DFT results

Q: What does PBE0-D3(BJ)//ωB97X-D3(BJ) give for gaseous FeCpCl(CO)⁻ (quartet, anion of: carbonylchloro(cyclopentadienyl)iron) (remark: a ground state's spin is unsure)?
A: The change in electronic energy from quartet to doublet is 0.18 eV.

Task: estimate the r2SCAN+rVV10 result for the etch step (*O)3SiF + HF(g) + HF(g) → (*O)2SiF2 + *OH + HF(g) (HF breaking the Si-O back bond, with a second HF as the proton's relay) on OH-covered amorphous SiO2 (4.1 nm⁻²) (initial bond lengths at one Si site: Si–F 1.56 Å, Si–O 1.61, 1.62, 1.63 Å, cell area 1.45 nm²) (remark: one patch of a glass that a learned potential made; one site of one small amorphous model; the surface is metastable, as it has a lower form).
Answer: qTS(O) of the reacting atom (Bader) -1.60 e and qTS(Si) of the reacting atom (Bader) 3.37 e

Task: estimate the r2SCAN+rVV10 result for the 180° domain wall on (11-20) in wurtzite Zn0.583Mg0.417O (the armchair inversion boundary, one random arrangement of 240 sites).
Answer: Zn mean bond length (domain interior) 1.973 Å, Mg mean bond length (domain interior) 1.961 Å, average zinc bond length at the domain wall 1.972 Å and average magnesium bond length at the domain wall 1.959 Å

Task: estimate the PBEsol on HSE06 geometries result for interstitial C (charge 0; 0.8 Å into the amorphous SiO2 from the interface; nearest its centre are C at 0.0 Å, O at 1.2 Å and C at 1.5 Å) in a stack of SiO2/4H-SiC(11-20) stack (remark: atoms' shifts narrowly missed their lab check; one small model of the interface; atoms move off their sites).
Answer: defect-induced initial-state O 1s core-level shift for one atom 1.2 Å from the defect center -0.72 eV, defect-induced initial-state C 1s core-level shift for one atom 1.5 Å from the defect center -1.06 eV, defect-induced initial-state Si 2p core-level shift for one atom 1.9 Å from the defect center -0.29 eV, defect-induced initial-state Si 2p core-level shift for one atom 2.4 Å from the defect center 0.32 eV, defect-induced initial-state O 1s core-level shift for one atom 2.6 Å from the defect center 0.19 eV and defect-induced initial-state Si 2p core-level shift for one atom 2.8 Å from the defect center 0.00 eV